Computed values

Crystal, Space group, Case, Method, Remark, Result
bare Cu(111), -, "tetrakis(dimethylamido)hafnium adsorbed on a full inhibitor layer of 3-hexyne (bound by hexyne → C6H9* + ½ H2; 2.7 per nm²), 1.48 nm² cell", optB88-vdW//r2SCAN+rVV10, not checked against measurements, "energy of molecular adsorption, with negative values meaning bound -0.84 eV"
aqueous-phase transformation of octahedral [AlCl(OH)(H2O)4]⁺ (S = 0) into trigonal bipyramidal [AlCl(OH)(H2O)3]⁺ (S = 0), -, reaction balanced with liquid water, LC-ωPBE-D3(BJ)/SMD//B3LYP-D4 with no outer waters, not checked against measurements, Gibbs energy change under standard-state conditions at 25 °C 8.6 kJ/mol
copper at the Σ13 (431)[-111] symmetric tilt boundary of body-centered cubic Mo, -, "replacing the least crowded molybdenum atom, one solute atom for every 1.01 nm²", r2SCAN, this method missed its lab check, energy change on moving the solute from a substitutional site in bulk Mo to the segregation site -0.07 eV
SiCl2 over a complete fcc-hollow H adlayer on Ru(0001), -, "undissociated, 0.99 molecules/nm²", vdW-DF2, a bond of the surface opens, shortest Si-Ru bond length between adsorbate and surface 2.39 Å
gaseous SiH2(NEt2)⁺, -, "singlet, cation of: (diethylamido)dihydridosilicon", ωB97X-D3(BJ), -, centre-to-ligand Si–H distance 1.468 Å; Si–N separation 1.633 Å; H–Si–H angle 123 deg; angle H-Si-N 119 deg
gaseous AlH, -, name: aluminium monohydride, r2SCAN-D4//ωB97X-D3(BJ), not checked against measurements; more diffuse functions might bind the anion more, adiabatic electron affinity (AEA) 0.42 eV; VDE of the anion 0.42 eV
CH3O on Ir(211), -, -, rev-vdW-DF2, -, minimum adsorbate–surface O–Ir distance 2.09 Å; d_C–H of the adsorbed species 1.10 Å; d_C–O of the adsorbed species 1.44 Å
α-quartz SiO2(0001) with 9.7 geminal silanols per nm², -, "etch step (*O)2Si(OH)2 + COF2(g) → (*O)2SiF(OH) + COF(OH)(g) (COF2 replacing OH), 1.44 nm² cell", ωB97M-V//r2SCAN+rVV10 with a CCSD(T) cluster correction, r2SCAN+rVV10 missed its lab check on barriers, "activation energy from the adsorbed state 1.38 eV; TS energy relative to separated reactants 1.05 eV; reverse activation barrier relative to the adsorbed products 2.29 eV; overall activation energy with desorption included, taken as the largest climb from any state to a later one 1.38 eV"
the aqueous reaction CH3C(O)OOH + SiH(OH)(SiH3)(SnH3) → CH3COOH + Si(OH)2(SiH3)(SnH3), -, "undissociated molecules at 1 mol/L in pure water, no explicit solvent", PBE0-D3(BJ)/SMD//B3LYP-D4, checked against only a few measurements, reaction Gibbs energy ΔrG at 25 °C -424.5 kJ/mol
amorphous Ga-Zn mixed oxide with a molar Ga-to-Zn ratio of 2:1, -, "O atom (neighbours Ga at 1.80 Å (which has 3 O), Ga at 1.87 Å (4 O), Ga at 2.05 Å (5 O); 5.49 Å from the defect) at an O vacancy holding one H (charge 0; as H on metal; the missing O was bonded to 2 Ga and 1 Zn; nearest metals Zn at 1.6 Å, Ga at 1.9 Å, Ga at 2.2 Å, Zn at 3.3 Å and Zn at 3.6 Å)", HSE06 on r2SCAN geometries, a learned potential made the glass; this form is never the stable one in HSE06, l = 0 component of the spin population in the atom's PAW augmentation sphere 0.005 electrons; p spin population ρp inside the atom's PAW sphere 0.058 electrons
Cl on O's site in amorphous In-Zn oxide (In:Zn = 2:1), -, "at an O site originally bonded to In at 2.05 Å, In at 2.10 Å, In at 2.20 Å, In at 2.34 Å", r2SCAN, a learned potential made the glass; not checked against measurements; one site in one model; includes a lasting rearrangement of the glass, "ΔE_rxn of O vacancy filling (½Cl2 reference, charge 0 → +1, EF = EC, negative when favored) -2.42 eV; ΔE_rxn of O vacancy filling (½Cl2 reference, charge +2 → +1, EF = EC, negative when favored) -0.52 eV"
amorphous InGaZnO4 of low density (5.53 g/cm³), -, "In atom (with a share of the trapped electrons; neighbours O at 2.09, 2.15, 2.22 and 2.28 Å; nearest metal In at 2.68 Å; 4.54 Å from the defect) at an O vacancy holding one H (charge -1; as H on metal; the missing O was bonded to 1 In, 1 Ga and 1 Zn; nearest metals Ga at 1.8 Å, Zn at 1.9 Å, In at 2.6 Å, Ga at 2.8 Å and Ga at 3.4 Å)", HSE06 ΔSCF on r2SCAN geometries, "not checked against measurements; a learned potential made the glass; metals trap two of the electrons, and in HSE06 such forms are almost never as stable as charge +1; without the cell's charged background, about 0.2 eV higher per unit of positive charge", In 3d core-level shift (CLS) from the mean In binding energy in the pristine film -0.25 eV
the reaction SiHF2* → SiHF* + F* on Si/Ti-terminated C54-TiSi2(131) (axes a < b < c), -, -, rev-vdW-DF2, this method missed its lab check, activation energy from the adsorbed reactant 0.14 eV
"w-Al0.67Sc0.33N(0001) capacitor (Al(111) electrodes, shorted, V = 0)", -, "8 cation planes thick, ordered alloy with zigzag chains of the rarer cation, fcc Al strained to fit the film, abrupt single-domain model, with 1/3 N added for each outermost cation at its top interface, polarized toward the top interface", PBEsol on r2SCAN+rVV10 geometries, the same calculation in HSE06 missed its lab check; an electrode reconstructed, Φn (P pointing away from the interface) 0.64 eV; electron Schottky barrier height with polarization pointing toward the interface 0.63 eV; hole injection barrier at the electrode from which the polarization points away 2.18 eV; EF − EV at the interface that the polarisation points towards 2.19 eV
amorphous Al2O3 with 7.2 OH/nm², -, "reaction [C4H12NSi]* + Ru(tmm)(CO)3 → [C4H12NSi]Ru(tmm)(CO)2* + CO (Ru(tmm)(CO)3 = tricarbonyl(trimethylenemethane)ruthenium) at a full inhibitor layer of bis(dimethylamino)dimethylsilane (bound by SiMe2(NMe2)2 + H* → SiC4H12N* + C2H7N; 1.8 per nm²), less one molecule per cell,, cell footprint 1.11 nm²", optB88-vdW//r2SCAN+rVV10, not checked against measurements; an unconfirmed saddle; one patch of a glass that a learned potential made; the slab has a lower form, TS energy relative to separated reactants 1.06 eV; activation barrier from the adsorbed state 2.02 eV
"bare, unpassivated NiSi(010) (space group No. 62, Pnma setting, b shortest)", -, "surface Si atom (bonded to 4 Ni and Si, and to O of the adsorbate; 0.1 Å above the adsorbate-free surface's top heavy atom) beside intact adsorbed CF3COOH, surface concentration Γ = 0.89 nm⁻²", PBEsol ΔSCF on r2SCAN+rVV10 geometries, "its lab check passed, but had no case like this; the thin slab distorts; the surface is metastable, as it has a lower form; at best metastable, as a reacted form is lower", silicon 2p3/2 electron binding energy below the Fermi level after calibration against a single experimental peak 100.09 eV; Si 2p3/2 binding energy shift relative to the substrate peak 0.32 eV
hydroxylated hexagonal La2O3(0001) surface with 10.0 OH/nm², -, "reaction O-Hf(NEtMe)3* + H2O → O-Hf(NEtMe)2(OH)* + HNEtMe (co-reactant's ligand exchange; following O-H* + Hf(NEtMe)4 → O-Hf(NEtMe)3* + HNEtMe; the grafted Hf is bonded to one O and one OH of the surface), cell cross-section 1.20 nm² parallel to the surface", rev-vdW-DF2//r2SCAN+rVV10, r2SCAN+rVV10 missed its lab check on barriers; the barrier may be largely the molecule's release from another site, "activation energy from the adsorbed state 0.34 eV; transition state energy with respect to the isolated reactants -0.44 eV; Ea,rev (from adsorbed products) 0.60 eV; overall reaction barrier, maximum energy rise from any state to a subsequent state, including product desorption 0.51 eV"
Mo(NH)Cl* rearrangement to Mo(HCl)N* over Mo/N-terminated β-Mo2N(001), -, -, RPBE//rev-vdW-DF2, "a lower path, on which other bonds change too, may exist; a much lower path may exist", activation energy from the adsorbed reactant 3.01 eV
amorphous In-Ga mixed oxide with a molar In-to-Ga ratio of 1:1, -, "Ga atom (bonded to 4 O; 3.78 Å from the defect) at interstitial H (charge +1; as a hydroxyl; nearest metals In at 2.7 Å, Ga at 2.7 Å, In at 2.7 Å, Ga at 2.8 Å and In at 2.9 Å)", r2SCAN, such values missed their lab check; a learned potential made the glass; includes a lasting rearrangement of the glass, NQCC C_Q for Ga-71 8.0 MHz; ηQ 0.15
a-InGaZnO (In:Ga:Zn = 2:1:1), -, "O atom (neighbours Zn at 1.86 Å (which has 3 O), In at 2.19 Å (5 O), In at 2.28 Å (5 O), In at 2.47 Å (6 O); 3.86 Å from the defect) at an O vacancy (charge 0; the missing O was bonded to 3 In and 1 Ga; nearest metals In at 1.5 Å, In at 1.9 Å, Ga at 2.4 Å, In at 2.8 Å and Zn at 3.2 Å)", HSE06 ΔSCF on r2SCAN geometries, not checked against measurements; a learned potential made the glass; includes a lasting rearrangement of the glass, O 1s core-level shift (CLS) from the mean O binding energy in the pristine film 0.31 eV
a free-standing (010) film of 6 cation layers cut from monoclinic (P21/c) Hf0.5Zr0.5O2, -, "Hf and Zr in alternate planes, with 4 H2O taken up on each face per 27 Å² cell", r2SCAN on r2SCAN+rVV10 geometries, not checked against measurements; some molecules are loosely bound and turn easily; sensitive to the arrangement of H, absolute value of the vacuum-level discontinuity across the film 1.18 eV
amorphous HfO2 with 6.7 OH per nm², -, "(cyclopentadienyl)tris(dimethylamido)hafnium adsorbed on a full inhibitor layer of ethanethiol (bound by EtSH + OH* → C2H5S* + H2O; 3.3 per nm²), 1.19 nm² cell, gas at 10 Pa", transition-state theory on r2SCAN+rVV10, not checked against measurements; one patch of a glass that a learned potential made; with estimated vibrations, "common logarithm of the fraction of sites occupied by the intact molecule at equilibrium at 250 °C, disregarding reactions -7.6"
"Ge monolayer on Si(001)-(2×1), bare except at the reaction site", -, "reaction SiH2CH3* → SiH(CH3)* + H* (decomposition of an adsorbed fragment; the group's H moves to a surface Ge atom that is three or more bonds from its site, and its Si atom bonds to a surface Ge atom that is two bonds from its site) at the two atoms of one dimer (Ge-SiH2CH3 and Ge-H), cell cross-section 2.36 nm² parallel to the surface", r2SCAN+rVV10, "a state with two lone dangling bonds may have a lower, spin-polarized form", "H–Ge distance for the bond formed in the reaction, in the product 1.54 Å; Si–Ge distance for the bond formed in the reaction, in the product 2.45 Å"
"Ti-doped InGaZnO4 (R3m, 4% of Ga sites, 4.9×10²⁰ cm⁻³)", -, "ordered uncharged dopants in a crystal with separate gallium and zinc layers, r2SCAN-optimized lattice of the undoped material, spin-orbit effects ignored", LAK on r2SCAN geometries, the same calculation in HSE06 missed its lab check, "cc component of the optical mass tensor for undoped host bands rigidly filled to the same electron density 0.361 m₀; optical effective mass perpendicular to the c axis (undoped host, rigid bands, same electron concentration) 0.358 m₀"
copper dialuminide (CuAl2), I4/mcm, "unsupported 0.99-nm-thick nanosheet with (110) faces, made, ordered fluorine adsorption at 4.9 atoms/nm² on the upper face of a slab of 9 atomic planes, each side ending in Al initially 1.35 Å from the Al plane beneath, conduction along [1-1-1] at 300 K", RPBE on rescaled r2SCAN geometries, not checked against measurements, ballistic Landauer conductance per width 7.96 G₀/nm; ballistic conductance per unit area 0.611 ×10¹⁵ S/m²; per-area ballistic conductance ratio (G/A)/(G/A)_bulk 0.629; conductivity relative to bulk at the same constant relaxation time 0.405; ballistic conductance ratio G/G_clean (same crystallographic direction) 0.633
gaseous ZrMeCl2⁻, -, "singlet, anion of: dichloro(methyl)zirconium", B2GP-PLYP-D3(BJ)//ωB97X-D3(BJ), a ground state's spin is unsure, ΔE_elec(triplet − singlet) 0.17 eV
clean TiN(100), -, "surface N atom (bonded to 5 Ti, and to Hf of the adsorbate; 0.2 Å above the adsorbate-free surface's top heavy atom) beside intact adsorbed HfBr4, surface concentration Γ = 0.86 nm⁻²", r2SCAN+rVV10, -, N-Ti bond length (min) 2.12 Å; maximum N–Ti bond length 2.23 Å; surface–adsorbate N–Hf bond length 2.03 Å
"dissociative electron ionisation of an isolated MoOCl3 molecule into MoOCl2⁺, atomic chlorine and 2 outgoing electrons", -, -, r2SCAN-D4//ωB97X-D3(BJ), not checked against measurements, minimum energy thermochemically required for the reaction at 0 K 12.54 eV
a-InGaZnO (In:Ga:Zn = 4:1:1), -, "O atom (neighbours Ga at 1.87 Å (which has 5 O), In at 2.10 Å (6 O), In at 2.10 Å (5 O); 2.39 Å from the defect) at an O vacancy (charge +2; the missing O was bonded to 3 In and 1 Zn; nearest metals In at 2.4 Å, In at 2.4 Å, In at 2.5 Å, Zn at 2.5 Å and Zn at 3.2 Å)", r2SCAN, "such values missed their lab check; a learned potential made the glass; the sign means little, as η is near 1", NQCC C_Q for ¹⁷O 4.47 MHz; ηQ 0.88
gaseous FeCl2⁺, -, "sextet, cation of: iron dichloride", ωB97X-D3(BJ), -, centre-to-ligand Fe–Cl distance 2.049 Å; Cl–Fe–Cl angle 141 deg
"Al,Ta:HfO2, orthorhombic Pbcn, 6.25% Al + 6.25% Ta on cation sites", -, "zero external stress, random alloy modelled by one Hf28Al2Ta2O64 SQS", HSE06 on r2SCAN+rVV10 geometries, not checked against measurements, calculated E_gap (counting any defect levels) 5.74 eV
gas-phase CF3 elimination from Si(CF3)2⁻ yielding Si(CF3)⁻, -, -, ωB97M-V//ωB97X-D3(BJ), not checked against measurements, ΔE_diss(0 K) 3.60 eV